DFT results

Task: estimate the LAK on r2SCAN geometries result for an O atom (bonded to 3 In and 1 Zn; 3.06 Å from the defect) at interstitial H (charge -1; as H on metal; nearest metals In at 1.7 Å, In at 2.2 Å, Zn at 2.3 Å, Zn at 3.4 Å and In at 3.5 Å) in non-crystalline In–Ga–Zn oxide with [In]:[Ga]:[Zn] = 10:1:1 (remark: such values missed their lab check; a learned potential made the glass; usually not the lowest form at this charge; includes a lasting rearrangement of the glass).
Answer: C_Q (e²qQ/h) of ¹⁷O 3.59 MHz

Q: What does LAK on r2SCAN geometries give for an O atom (bonded to 1 In, 1 Ga and 1 Zn; 3.21 Å from the defect) at an O vacancy (charge 0; the missing O was bonded to 3 In; nearest metals In at 1.7 Å, In at 1.8 Å, In at 2.1 Å, Zn at 3.1 Å and In at 3.2 Å) in amorphous InGaZnO₄ (a-InGaZnO₄) (remark: such values missed their lab check; a learned potential made the glass)?
A: The C_Q (e²qQ/h) of ¹⁷O is 4.33 MHz.

Task: estimate the LAK on r2SCAN geometries result for an O atom (bonded to 2 In and 1 Ga; 2.66 Å from the defect) at an O vacancy holding two H (charge +2; as one H on metal and a hydroxyl; the missing O was bonded to 2 Ga and 1 Zn; nearest metals Ga at 1.7 Å, Zn at 1.9 Å, Ga at 2.5 Å, Ga at 3.1 Å and In at 3.5 Å) in non-crystalline In–Ga–Zn oxide with [In]:[Ga]:[Zn] = 1:3:2 (remark: such values missed their lab check; a learned potential made the glass).
Answer: C_Q (e²qQ/h) of ¹⁷O 4.32 MHz

Q: What does LAK on r2SCAN geometries give for an O atom (bonded to 1 In and 2 Ga at 1.85 to 2.18 Å) in non-crystalline In–Ga–Zn oxide with [In]:[Ga]:[Zn] = 2:2:1 (melt-quench model no. 3, without defects) (remark: such values missed their lab check; a learned potential made the glass)?
A: The C_Q (e²qQ/h) of ¹⁷O is 4.02 MHz.

Q: What does r2SCAN with semicore states give for an O atom (bonded to 2 In and 1 Ga at 1.80 to 2.10 Å) in indium gallium oxide (amorphous, 3 In per 1 Ga) (melt-quench model no. 2, without defects) (remark: such values missed their lab check; a learned potential made the glass)?
A: The C_Q (e²qQ/h) of ¹⁷O is 5.04 MHz.

Task: estimate the LAK on r2SCAN geometries result for an O atom (bonded to 3 In and 1 Zn; 2.71 Å from the defect) at an O vacancy holding two H (charge 0; as two H on metals; the missing O was bonded to 3 In; nearest metals In at 2.0 Å, In at 2.1 Å, In at 2.3 Å, In at 2.8 Å and In at 3.3 Å) in indium zinc oxide (amorphous, 5 In per 1 Zn) (remark: such values missed their lab check; a learned potential made the glass).
Answer: C_Q (e²qQ/h) of ¹⁷O -1.30 MHz

Q: What does LAK on r2SCAN geometries give for an O atom (bonded to 3 Ga; 2.26 Å from the defect) at an O vacancy holding two H (charge +2; as one H on metal and a hydroxyl; the missing O was bonded to 1 In and 2 Ga; nearest metals Ga at 2.0 Å, In at 2.0 Å, Ga at 2.5 Å, Zn at 3.5 Å and Ga at 3.5 Å) in non-crystalline In–Ga–Zn oxide with [In]:[Ga]:[Zn] = 2:3:1 (remark: such values missed their lab check; a learned potential made the glass)?
A: The C_Q (e²qQ/h) of ¹⁷O is 5.13 MHz.

Task: estimate the r2SCAN result for an O atom (bonded to 1 In, 1 Ga and 1 Zn; 3.66 Å from the defect) at interstitial H (charge -1; as H on metal; nearest metals Zn at 1.6 Å, In at 2.1 Å, Zn at 2.6 Å, Zn at 2.7 Å and Zn at 3.1 Å) in non-crystalline In–Ga–Zn oxide with [In]:[Ga]:[Zn] = 3:1:2 (remark: such values missed their lab check; a learned potential made the glass; usually not the lowest form at this charge).
Answer: C_Q (e²qQ/h) of ¹⁷O 5.28 MHz and ηQ 0.65

Q: What does HSE06 on r2SCAN geometries give for an O atom (bonded to 1 In and 2 Zn; to 1 In and 3 Zn without the defect; 3.14 Å from the defect) at an O vacancy holding one H (charge +1; as H on metal; the missing O was bonded to 2 In and 2 Zn; nearest metals Zn at 1.8 Å, In at 2.1 Å, In at 2.3 Å, Zn at 2.5 Å and In at 3.1 Å) in amorphous In-Ga-Zn oxide (In:Ga:Zn = 1:1:2) (remark: such values missed their lab check; a learned potential made the glass)?
A: The C_Q (e²qQ/h) of ¹⁷O is 5.93 MHz.

Task: estimate the r2SCAN result for an O atom (bonded to 1 In and 3 Zn; 3.03 Å from the defect) at interstitial H (charge -1; as a hydroxyl; nearest metals Zn at 2.4 Å, Zn at 2.5 Å, Zn at 2.6 Å, Zn at 2.6 Å and Zn at 2.7 Å) in indium zinc oxide (amorphous, 1 In per 3 Zn) (remark: such values missed their lab check; a learned potential made the glass; it may ionize in a larger cell; metals trap two of the electrons, and in HSE06 such forms are almost never as stable as charge +1; the sign means little, as η is near 1).
Answer: C_Q (e²qQ/h) of ¹⁷O -1.75 MHz and ηQ 0.91

Task: estimate the LAK on r2SCAN geometries result for an O atom (bonded to 4 Ga; 2.34 Å from the defect) at an O vacancy (charge 0; the missing O was bonded to 3 Ga; nearest metals Ga at 1.3 Å, Ga at 1.7 Å, Ga at 2.4 Å, Ga at 3.3 Å and Ga at 3.7 Å) in amorphous Ga2O3 (remark: such values missed their lab check; a learned potential made the glass).
Answer: C_Q (e²qQ/h) of ¹⁷O -1.88 MHz

Q: What does HSE06 on r2SCAN geometries give for an O atom (bonded to 3 Ga; 3.78 Å from the defect) at an O vacancy holding one H (charge -1; as H on metal; the missing O was bonded to 2 Ga and 1 Zn; nearest metals Ga at 1.9 Å, Zn at 1.9 Å, Ga at 2.4 Å, Zn at 3.2 Å and Ga at 3.3 Å) in amorphous Ga-Zn oxide (Ga:Zn = 1:1) (remark: such values missed their lab check; a learned potential made the glass; metals trap two of the electrons, and in HSE06 such forms are almost never as stable as charge +1)?
A: The C_Q (e²qQ/h) of ¹⁷O is 6.23 MHz.